First-principles data

Calculations on an O atom (bonded to 1 In and 2 Ga; 3.49 Å from the defect) (the lower in shift of 2 such) at interstitial H (charge -1; as a hydroxyl; nearest metals Ga at 2.3 Å, Ga at 2.5 Å, Ga at 2.5 Å, Ga at 2.9 Å and In at 3.3 Å) in amorphous In-Ga-Zn oxide (In:Ga:Zn = 1:4:1) with DFT-r2SCAN (remark: not checked against measurements; a learned potential made the glass; metals trap two of the electrons, and in HSE06 such forms are almost never as stable as charge +1; includes a lasting rearrangement of the glass; without the cell's charged background, about 0.2 eV higher per unit of positive charge; with the core hole its sign may differ) yield an O 1s BE shift (initial state only) vs. mean O BE of the defect-free film of -0.61 eV and an initial-state oxygen 1s core-electron binding energy minus that of the same atom without the defect of 0.09 eV. With DFT-r2SCAN, we obtain for an O atom (bonded to 2 In and 1 Ga; to 1 In, 1 Ga and 1 Zn without the defect; 3.46 Å from the defect) at interstitial H (charge +1; as a hydroxyl; nearest metals Zn at 2.5 Å, Ga at 2.6 Å, In at 2.6 Å, In at 2.7 Å and In at 2.7 Å) in amorphous phase of In-Ga-Zn-O with 2:3:1 cation stoichiometry (remark: not checked against measurements; a learned potential made the glass; without the cell's charged background, about 0.2 eV higher per unit of positive charge; with the core hole its sign may differ) an O 1s BE shift (initial state only) vs. mean O BE of the defect-free film of -0.04 eV and an initial-state oxygen 1s core-electron binding energy minus that of the same atom without the defect of 0.09 eV.